SrGaGeH [P3m1, #156] (under biaxial strain of +1% in the (101̄0) plane) was studied in DFT (PBE), where its E_strained − E_unstrained equals 0.843 meV per atom and its mean in-plane stress (negative in compression) equals 0.931 GPa.

Mn₃Se₂ [P4mm, #99] (+6.75% [100]/[001] shear strain) was studied in MACE-MPA-0 (machine-learned potential), where its E_strained − E_unstrained equals 5.112 meV per atom and its shear stress equals 1.403 GPa.

K5AuAs2 [P63/mmc] (-0.8% biaxial strain in the (10-10) plane) was studied in CHGNet 0.3.0 (machine-learned potential), where its E_strained − E_unstrained equals 0.304 meV per atom and its mean in-plane stress (negative in compression) equals -0.183 GPa.

Within PET-OMat-S (machine-learned potential), LaFe3B4O12 [R32] (+1.5% biaxial strain in the (0001) plane) (remark: not the ground state) is found to have an E_strained − E_unstrained of 5.093 meV per atom and a mean in-plane stress (negative in compression) of 5.095 GPa.

Sn₂CGe [R3m, #160] (-1% [11̄00] uniaxial strain) was studied in MACE-MPA-0 (machine-learned potential), where its E_strained − E_unstrained equals 0.474 meV per atom and its uniaxial normal stress (compression negative) equals -0.684 GPa.

RhCo4 [R-3m] (+0.5% uniaxial strain along [0001]) was studied in PET-OMat-S (machine-learned potential), where its E_strained − E_unstrained equals 0.291 meV per atom and its uniaxial normal stress (compression negative) equals 1.613 GPa.

RbKPtI₆ [F4̄3m, #216] (+1.5% [111] uniaxial strain) was studied in MACE-MPA-0 (machine-learned potential), where its E_strained − E_unstrained equals 0.372 meV per atom and its uniaxial normal stress (compression negative) equals 0.193 GPa.

Within DFT-LDA, cubic CaF₂ (+0.75% [110] uniaxial strain) (remark: doubtful: it includes the strain energy of another functional's geometry) is found to have an E_strained − E_unstrained of 1.646 meV per atom.

AlBN2 [P3m1] (-1.2% biaxial strain in the (0001) plane) was studied in WC, where its E_strained − E_unstrained equals 4.313 meV per atom and its mean in-plane stress (negative in compression) equals -7.020 GPa.

rock salt TlBr [Fm3̄m, #225] (+2.4% [001] uniaxial strain, lateral dimensions fixed) was studied in PET-OMAD-S (machine-learned potential), where its E_strained − E_unstrained equals 2.777 meV per atom and its uniaxial normal stress (compression negative) equals 0.978 GPa.

Within PET-MAD-S 1.6 (machine-learned potential), Zr₄CN₃ [Pm3̄m, #221] (-4.5% biaxial strain in (001), no Poisson relaxation) is found to have an E_strained − E_unstrained of 103.9 meV per atom and a mean in-plane stress (negative in compression) of -34.18 GPa.

Within DFT (PBEsol), FeCoNi [Amm2] (-1.5% biaxial strain in the (001) plane) (remark: doubtful) is found to have an E_strained − E_unstrained of 4.485 meV per atom.

Within DFT (PBEsol), α-quartz SiO2 [P3221] (+1.5% uniaxial strain along [0001]) is found to have an E_strained − E_unstrained of 0.631 meV per atom and a uniaxial normal stress (compression negative) of 1.347 GPa.

Within PET-OMAD-S (machine-learned potential), GeSi₇ [R3, #146] (-1.5% biaxial strain in (0001), no Poisson relaxation) is found to have an E_strained − E_unstrained of 4.892 meV per atom and a mean in-plane stress (negative in compression) of -2.819 GPa.

Within DFT (PBE), Sn₃Ge₃N₈ [P6̄, #174] (+3% biaxial strain in (0001), no Poisson relaxation) is found to have an E_strained − E_unstrained of 21.06 meV per atom and a mean in-plane stress (negative in compression) of 7.740 GPa.

CdHg₂Te₃ [Imm2, #44] (under biaxial strain of -2.4% in the (001) plane) was studied in DFT-LDA, where its E_strained − E_unstrained equals 5.276 meV per atom and its mean in-plane stress (negative in compression) equals -1.068 GPa.

Ba₂SnPbO₆ [Fm3̄m, #225] (under biaxial strain of +0.8% in the (110) plane) was studied in CHGNet 0.3.0 (machine-learned potential), where its E_strained − E_unstrained equals 1.064 meV per atom and its mean in-plane stress (negative in compression) equals 1.344 GPa.

Within MACE-MPA-0 (machine-learned potential), calcite-type FeBO₃ (+0.8% [0001] uniaxial strain) (remark: not the ground state) is found to have an E_strained − E_unstrained of 0.343 meV per atom and a uniaxial normal stress (compression negative) of 1.462 GPa.

Rb₂Zn₃GeAs₄ [C222, #21] (under biaxial strain of +1% in the (001) plane) was studied in PET-MAD-S 1.6 (machine-learned potential), where its E_strained − E_unstrained equals 0.820 meV per atom and its mean in-plane stress (negative in compression) equals 0.516 GPa.

SrHfBi₂Sb₄ [P4/mmm, #123] (under biaxial strain of +3% in the (001) plane) was studied in PET-MAD-S 1.6 (machine-learned potential), where its E_strained − E_unstrained equals 12.71 meV per atom and its mean in-plane stress (negative in compression) equals 2.299 GPa.

Within PET-OMat-S (machine-learned potential), PdNiGeSi [Pmc2₁, #26] (+2.4% [100] uniaxial strain, lateral dimensions fixed) is found to have an E_strained − E_unstrained of 3.649 meV per atom and a uniaxial normal stress (compression negative) of 3.367 GPa.

IrCoNi₂Si₄ [Pm, #6] (under biaxial strain of +1.5% in the (001) plane) was studied in MACE-MPA-0 (machine-learned potential), where its E_strained − E_unstrained equals 4.635 meV per atom and its mean in-plane stress (negative in compression) equals 3.820 GPa.

Within PET-OMat-S+D3(BJ) (machine-learned potential), Ga2Al5As7 [C2] (+3% biaxial strain in the (100) plane, other dimensions held) is found to have an E_strained − E_unstrained of 19.93 meV per atom and a mean in-plane stress (negative in compression) of 4.376 GPa.

Within MACE-MPA-0 (machine-learned potential), W₂MoSi₆ [C2/m, #12] (+1% biaxial strain in (010), no Poisson relaxation) is found to have an E_strained − E_unstrained of 5.776 meV per atom and a mean in-plane stress (negative in compression) of 6.676 GPa.

Within Stillinger-Weber (force field), Cd₂ZnS₂Se [P3m1, #156] (under biaxial strain of +1.5% in the (0001) plane) is found to have an E_strained − E_unstrained of 4.735 meV per atom and a mean in-plane stress (negative in compression) of 2.069 GPa.

Within PBE+D3(BJ), Mg₂AsCl [P3m1, #156] (under biaxial strain of +2.4% in the (0001) plane) is found to have an E_strained − E_unstrained of 8.896 meV per atom and a mean in-plane stress (negative in compression) of 2.501 GPa.

Within SCAN, GeSi₂ [I4̄m2, #119] (under biaxial strain of -1% in the (001) plane) is found to have an E_strained − E_unstrained of 2.263 meV per atom and a mean in-plane stress (negative in compression) of -1.790 GPa.

Within PBE+D3(BJ), HfZr₃Se₈ [P3̄m1, #164] (under biaxial strain of +0.5% in the (0001) plane) is found to have an E_strained − E_unstrained of 0.479 meV per atom and a mean in-plane stress (negative in compression) of 0.665 GPa.

Within DFT (PBEsol), Sr₂HfSnO₆ [I4/m, #87] (under biaxial strain of +1.5% in the (001) plane) is found to have an E_strained − E_unstrained of 5.051 meV per atom and a mean in-plane stress (negative in compression) of 4.220 GPa.

Within r2SCAN+D3(BJ), Ga3AlAs4 [P-4m2] (+1% biaxial strain in the (001) plane) is found to have an E_strained − E_unstrained of 1.727 meV per atom and a mean in-plane stress (negative in compression) of 1.213 GPa.

Li6Hf2O7 [C2/c] (-2.4% uniaxial strain along [100]) was studied in SevenNet-0+D3(BJ) (machine-learned potential), where its E_strained − E_unstrained equals 3.404 meV per atom and its uniaxial normal stress (compression negative) equals -4.449 GPa.

In4AlP3As2 [R3m] (-0.8% biaxial strain in the (0001) plane) was studied in MACE-MPA-0 (machine-learned potential), where its E_strained − E_unstrained equals 1.407 meV per atom and its mean in-plane stress (negative in compression) equals -1.068 GPa.